Calculated properties

## β-gallium(III) oxide, V_Ga–Hf_Ga, charge -1, spin 1/2, on the Ga site with 4 O at a mean 1.84 Å and the Ga site with 4 O at a mean 1.84 Å, about Cs symmetry, nucleus: O with 3 Ga at 1.86 to 2.04 Å, 2.73 Å from the atom with the most spin, mean of 2 alike
PBEsol on HSE06 geometries results
remark: this charge is never the stable one
¹⁷O A_iso: -1.04 MHz
¹⁷O dipolar hyperfine coupling T (A∥ = a_iso + 2T): -7.38 MHz
¹⁷O quadrupolar coupling constant CQ: -2.37 MHz
site spin magnetisation (Voronoi-cell integration): 0.043 electrons

## monoclinic zirconium dioxide (space group P2₁/c), Si_Zr–C_O, charge +3, spin 1/2, on the O site with 3 Zr at a mean 2.09 Å, about C1 symmetry, nucleus: O with 1 C at 1.37 Å and 2 Zr at 2.14 to 2.21 Å, 1.37 Å from the atom with the most spin
r²SCAN on HSE06 geometries results
remark: in a test radical the isotropic part was over 25% off the all-electron value
¹⁷O A_iso: -19.4 MHz
¹⁷O dipolar hyperfine coupling T (A∥ = a_iso + 2T): -12.7 MHz

## HZO (HfZrO₄) (space group Pc), S_O, polar orthorhombic phase, Hf and Zr in alternate (001) planes, charge -1, spin 1/2, on the O site with 1 Hf and 2 Zr at a mean 2.11 Å, about C1 symmetry, nucleus: O with 2 Zr at 2.01 to 2.28 Å and 1 Hf at 2.07 Å, 2.28 Å from the atom with the most spin
DD-PBE0 on HSE06 geometries results
¹⁷O A_iso: -4.91 MHz
¹⁷O dipolar hyperfine coupling T (A∥ = a_iso + 2T): -2.17 MHz
¹⁷O quadrupolar coupling constant CQ: 2.18 MHz
site spin magnetisation (Voronoi-cell integration): 0.048 electrons

## hexagonal La2O3 (space group P-3m1), vanadium (V, which isn't a vacancy) on La's site, charge 0, spin 1, about C3v symmetry, nucleus: O with 1 V at 1.91 Å and 3 La at 2.51 to 2.57 Å, 1.91 Å from the atom with the most spin, mean of 3 alike
HSE results
¹⁷O A_iso: 2.82 MHz
¹⁷O dipolar hyperfine coupling T (A∥ = a_iso + 2T): -3.52 MHz
¹⁷O quadrupolar coupling constant CQ: 1.23 MHz
ηQ: 0.73
site spin magnetisation (Voronoi-cell integration): 0.019 electrons
l = 0 projected spin population in the atom's PAW sphere: -0.001 electrons

## alpha-aluminum oxide (space group R3̄c), Hᵢ–Hf_Al, charge -1, spin 1/2, about C1 symmetry, nucleus: O with 4 Al at 1.84 to 1.98 Å, 3.2 Å from the atom with the most spin
PBEsol on HSE06 geometries results
¹⁷O A_iso: -50.0 MHz
¹⁷O dipolar hyperfine coupling T (A∥ = a_iso + 2T): -1.71 MHz
¹⁷O quadrupolar coupling constant CQ: 2.26 MHz
site spin magnetisation (Voronoi-cell integration): 0.037 electrons

## monoclinic hafnia (space group P2₁/c), W_Hf–Ca_Hf, charge +1, spin 1/2, about C1 symmetry, nucleus: O with 3 Hf at 2.04 to 2.16 Å, 2.61 Å from the atom with the most spin
HSE results
remark: this charge is never the stable one
¹⁷O A_iso: -16.0 MHz
¹⁷O dipolar hyperfine coupling T (A∥ = a_iso + 2T): -15.6 MHz
¹⁷O quadrupolar coupling constant CQ: -1.59 MHz
ηQ: 0.51
site spin magnetisation (Voronoi-cell integration): 0.090 electrons
l = 0 projected spin population in the atom's PAW sphere: 0.003 electrons

## magnesium oxide (MgO), Tc_Mg, charge +3, spin 1, about D4h symmetry, nucleus: O with 1 Tc at 1.93 Å and 5 Mg at 2.18 to 2.36 Å, 1.93 Å from the atom with the most spin, mean of 4 alike
DD-PBE0 on HSE06 geometries results
¹⁷O A_iso: -1.77 MHz
¹⁷O dipolar hyperfine coupling T (A∥ = a_iso + 2T): -6.50 MHz
¹⁷O quadrupolar coupling constant CQ: 2.59 MHz
site spin magnetisation (Voronoi-cell integration): 0.050 electrons

## rutile germania (space group P4₂/mnm), Si_Ge–N_O, charge 0, spin 1/2, about C2v symmetry, nucleus: O with 3 Ge at 1.87 to 1.90 Å, 2.88 Å from the atom with the most spin, mean of 2 alike
DD-PBE0 on HSE06 geometries results
¹⁷O A_iso: 2.74 MHz
¹⁷O dipolar hyperfine coupling T (A∥ = a_iso + 2T): 0.28 MHz
¹⁷O quadrupolar coupling constant CQ: 7.79 MHz
site spin magnetisation (Voronoi-cell integration): -0.004 electrons

## anatase (titanium dioxide), Co_Ti, charge +2, spin 3/2, about C1 symmetry, nucleus: O with 3 Ti at 1.91 to 2.00 Å, 4.19 Å from the atom with the most spin
r²SCAN on HSE06 geometries results
remark: a lower, rearranged state exists; in a test radical the isotropic part was over 25% off the all-electron value
¹⁷O A_iso: -2.50 MHz
¹⁷O dipolar hyperfine coupling T (A∥ = a_iso + 2T): -1.96 MHz

## zircon-type ZrSiO₄, N_O–La_Zr, charge +1, spin 1/2, about C1 symmetry, nucleus: O with 1 Si at 1.61 Å, 1 Zr at 2.17 Å and 1 La at 2.29 Å, 4.84 Å from the atom with the most spin
HSE results
remark: a lower, rearranged state exists
¹⁷O A_iso: -3.93 MHz
¹⁷O dipolar hyperfine coupling T (A∥ = a_iso + 2T): -1.01 MHz
¹⁷O quadrupolar coupling constant CQ: -2.84 MHz
ηQ: 0.41
site spin magnetisation (Voronoi-cell integration): 0.005 electrons
l = 0 projected spin population in the atom's PAW sphere: 0.001 electrons

## HfSiO4 (space group I41/amd), Ti on Hf's site next to interstitial H, charge 0, spin 1/2, about C1 symmetry, nucleus: O with 1 Si at 1.62 Å, 1 Ti at 2.14 Å and 1 Hf at 2.23 Å, 2.14 Å from the atom with the most spin
HSE results
¹⁷O A_iso: 3.97 MHz
¹⁷O dipolar hyperfine coupling T (A∥ = a_iso + 2T): -1.75 MHz
site spin magnetisation (Voronoi-cell integration): 0.015 electrons
l = 0 projected spin population in the atom's PAW sphere: -0.001 electrons
integrated p spin density inside the atomic PAW sphere: 0.003 electrons

## low quartz (silica), Naᵢ–B_Si, charge -1, spin 1/2, about C1 symmetry, nucleus: O with 2 Si at 1.60 to 1.72 Å and 1 Na at 2.16 Å, 1.72 Å from the atom with the most spin
r²SCAN on HSE06 geometries results
remark: this charge is never the stable one; in a test radical the isotropic part was over 25% off the all-electron value
¹⁷O A_iso: -18.6 MHz
¹⁷O dipolar hyperfine coupling T (A∥ = a_iso + 2T): -1.20 MHz